DFT results

Calculations on the reaction [C5H13O2Si]* + Ru(PhEt)(Et-chd) → [C5H13O2Si]Ru(PhEt)* + Et-chd (Ru(PhEt)(Et-chd) = (1-ethyl-1,4-cyclohexadiene)(ethylbenzene)ruthenium) at a full inhibitor layer of trimethoxy(propyl)silane (bound by Si(nPr)(OMe)3 + H* → SiC5H13O2* + CH4O; 2.8 per nm²) on amorphous SiO2 with 4.1 OH per nm² (1.45 nm² cell) with r2SCAN+rVV10 (remark: not checked against measurements; from a constrained structure, not a true saddle; one patch of a glass that a learned potential made; the constraint may raise the top; the slab has a lower form; the true top may be higher) yield an E_TS relative to the separated reactants of 2.30 eV.
Calculations on the reaction Si-CH3 + CH3OH → Si-OCH3 + CH4 of one molecule with one Si-CH3 bond in hydrogenated amorphous silicon carbonitride (SiCN:H) with 39% H (modelled as Si36N22C28H54) (at one 1.86 Å bond picked as typical, with the attacked Si bonded to 3 N and 1 C, and the leaving C to 3 H and 1 Si at angles of 109°, 112° and 113° to the bond) with rev-vdW-DF2 on r2SCAN+rVV10 geometries (remark: barely checked against measurements; the glass is a bond-switching model; probably about 0.2 eV too low, to judge by coupled cluster on molecules) yield an E(TS) − E(free molecule) − E(empty glass) of 1.71 eV and a barrier to reaction from the molecule's energetically most favourable state beside the bond of 2.28 eV.
With rev-vdW-DF2//r2SCAN+rVV10, we obtain for the reaction MoO2Cl2 → MoO2Cl* + Cl* at a full inhibitor layer of acetic acid (bound by AcOH → C2H3O2* + ½ H2; 7.4 per nm²), less one molecule per cell, on bare W(110) (1.48 nm² cell) (remark: not checked against measurements; an unconfirmed saddle; the inhibitors move aside, over an unknown barrier) an E_TS relative to the separated reactants of 0.60 eV and a transition-state energy relative to the adsorbed state of 1.55 eV.
Calculations on the reaction O-H* + HfCp(OMe)3 → O-Hf(C5H5)(OMe)2* + MeOH (HfCp(OMe)3 = (cyclopentadienyl)trimethoxohafnium) at a full inhibitor layer of bis(dimethylamino)dimethylsilane (bound by SiMe2(NMe2)2 + H* → SiC4H12N* + C2H7N; 1.7 per nm²), less one molecule per cell, on amorphous HfO2 surface with an OH density of 6.7 nm⁻² (1.19 nm² supercell) with rev-vdW-DF2//r2SCAN+rVV10 (remark: not checked against measurements; one patch of a glass that a learned potential made) yield an E_TS relative to the separated reactants of -1.11 eV, a transition-state energy relative to the adsorbed state of 0.43 eV, an E_TS(inhibited) − E_TS(uninhibited), each at its best site of 0.38 eV, a reaction energy before product desorption, relative to the separated reactants of -1.15 eV and an overall reaction energy, separated reactants to separated products of -1.12 eV.